DFT results

| Formula | Space group | System | Theory | Remark | Total magnetization of the cell [μB] | Highest spin magnetic moment among all atomic sites [μB] |
|---|---|---|---|---|---|---|
| β-silicon carbide | - | B<sub>C</sub>, 1 out of 27 | MS2 | doubtful: the moment doesn't fit the electron count, so bands are partly filled on this k-mesh | 0.790 | 0.135 |
| zinc selenide | I-4m2, No. 119 | neutral H<sub>i</sub>, (001)-oriented, in-plane biaxial strain of +1.2%, supercell size 32 atoms | PBEsol | - | 0.926 | 0.211 |
| sodium perrhenate | C2/c, No. 15 | neutral Va<sub>Na</sub>, simulation box of 24 atoms | PBEsol | doubtful: it relaxed to a cell whose proportions differ from the given one's by over 8% | 0.999 | 0.073 |
| MnSiN2 | Pna21 | In substituting for Si, 1 in 8 | r2SCAN | doubtful | 0.286 | 3.785 |
| Mg<sub>4</sub>GeSiO<sub>8</sub> | Ima2, No. 46 | Ag<sub>Mg</sub> (site 1 of 4), 1 out of 8 | PBE | doubtful: the moment doesn't fit the electron count, so bands are partly filled on this k-mesh | 0.501 | 0.217 |
| Li<sub>2</sub>PdO<sub>2</sub> | Immm, No. 71 | N<sub>O</sub>, x_N = 10% | PBEsol | - | 1 | 0.474 |
| Mo2S2SeTe | P3m1 | Bi substituting for Se (site 1 of 2), 1 in 6 | LDA | doubtful | 0.009 | 0.002 |
| GeSiO<sub>4</sub> | C2, No. 5 | Sb<sub>Ge</sub>, 1 out of 6 | PBEsol | - | 1 | 0.201 |
| cesium hydrogen sulfate | P2<sub>1</sub>/c, No. 14 | P<sub>O</sub> (site 3 of 4), 1 out of 16 | PBE | - | 1 | 0.294 |
| In2GaP2Sb | P3m1 | neutral In vacancy (next to 1 P and 3 Sb), 24-atom cell | PBE+D3(BJ) | doubtful | 0.000 | 0.000 |
| GaAl3O6 | R3 | neutral Al vacancy (site 3 of 3), 40-atom cell | PBEsol | doubtful | 2.999 | 0.336 |
| MgCdZn<sub>2</sub>O<sub>4</sub> | Amm2, No. 38 | Ag<sub>Cd</sub>, 1 out of 4 | LDA | - | 1 | 0.298 |
| TiSnS<sub>4</sub> | P3m1, No. 156 | neutral Va<sub>Ti</sub>, simulation box of 24 atoms | PBE+D3(BJ) | doubtful: the moment doesn't fit the electron count, so bands are partly filled on this k-mesh | 1.028 | 0.126 |
| SiCO<sub>4</sub> | P2<sub>1</sub>, No. 4 | Ga<sub>C</sub>, 1 out of 4 | PBEsol+D3 | - | 1 | 0.267 |
| YSc<sub>3</sub>AlN<sub>5</sub> | R3m, No. 160 | neutral N<sub>i</sub>, simulation box of 30 atoms | AM05 | doubtful | 0.043 | 0.014 |
| YInAlN<sub>3</sub> | P3m1, No. 156 | neutral Va<sub>Al</sub>, simulation box of 24 atoms | AM05 | doubtful: the moment doesn't fit the electron count, so bands are partly filled on this k-mesh | 1.571 | 0.418 |